First-principles data

GGA-PBEsol gives Nb2Ni3RhAl6 (space group I4mm) a mean density of states in a window of roughly ±0.4 eV centred on EF of 0.482 states/eV per atom, a GH of 72.19 GPa, a Young's modulus E in the Hill approximation of 189.8 GPa, a highest Γ-point phonon frequency of the simulation cell of 362.0 cm-1, a mixing energy relative to NbNi2Al3 and NbRh2Al3 in the P4/mmm structure of 16.86 meV per atom and a Poisson's ratio νH in the Hill approximation of 0.314.